Compound; Space group; System; Method; Remark; Result; measured
LiMg2AlO4; I-42m; -; HSE06; -; calculated Eg (direct) 6.122 eV; -
Ag2AlBTeSe3; P1; -; LDA; doubtful; hole effective mass (harmonic mean over directions) 0.272 m0; -
RbNa3Te2; P-3m1; fixed RbAg3Te2 cell; PBEsol; -; lowest zone-centre optic mode frequency (negative when imaginary) -122.3 cm-1; -
Cu2MgSiSeSTe2; Cm; -; HSE06; -; "average nearest-neighbor distance around Se (CN = 4) 2.487 Å; average nearest-neighbor distance around S (CN = 4) 2.337 Å"; -
Mg3HgZn4Te8; P3m1; -; PBEsol; -; "hole effective mass (harmonic mean over directions) 0.250 m0; polycrystalline shear modulus in the Voigt-Reuss-Hill approximation 15.80 GPa; Hill-averaged Young's modulus 42.16 GPa; elastic tensor component C11 64.58 GPa; elastic tensor component C12 32.72 GPa"; -
Ga2PN; P4/mmm; biaxially strained by +2.4% in the (001) plane; HSE06; without LO-TO splitting; ω_max(Γ) 425 cm-1; -
LaAlPAs; P-4m2; -; PET-OMAD-S (machine-learned potential); -; volume 28.1 Å³ per atom; -
InAlN2; P3m1; -0.75% strain applied along the [0001] axis; DSH; -; calculated band gap 2.00 eV; Al0.5In0.5N (alloy, wurtzite, P63mc): optical gap = 2.56 eV (film, sputtered on sapphire, degenerate n-type 10^20-10^21 cm-3, Burstein-Moss shifted)
InAl3AsSb3; P3m1; -; PET-MAD-S 1.6 (machine-learned potential); without LO-TO splitting; ω_max(Γ) 351 cm-1; -
Sc4ZrN4; I4/m; -; HSE06; -; DOS within ~0.2 eV of EF 0.254 states/eV per atom; -
Ca2TiO4; I4/mmm; -; PBEsol; -; volume 12.2 Å³ per atom; -
MgCdZn5O7; R3m; -; SCAN+rVV10; -; hole effective mass (harmonic mean over directions) 0.620 m0; -
Ca2LaSc; P4mm; -; PET-OMat-S (machine-learned potential); -; "polycrystalline shear modulus in the Voigt-Reuss-Hill approximation 12.21 GPa; Hill-averaged Young's modulus 31.03 GPa; elastic tensor component C11 42.67 GPa; elastic tensor component C12 6.40 GPa; elastic tensor component C13 19.23 GPa; elastic tensor component C33 28.38 GPa"; -
SrRuZnH6; R3m; -; PET-OMat-S+D3(BJ) (machine-learned potential); without LO-TO splitting; ω_max(Γ) 1888 cm-1; -
GeSi2; I41/amd; +1% strain applied along the [100] axis; r²SCAN; -; "lowest zone-centre optic mode frequency (negative when imaginary) 104.6 cm-1; mean phonon thermal conductivity κph at a temperature of 300 K 68.30 W/m·K; κL perpendicular to c at 300 K 78.29 W/m·K; average lattice thermal conductivity of the isotopically pure crystal at 300 K 80.50 W/m·K"; -
Cs2KCo3Se6; C2/m; biaxially strained by -1.2% in the (100) plane; r²SCAN; -; volume 22.7 Å³ per atom; -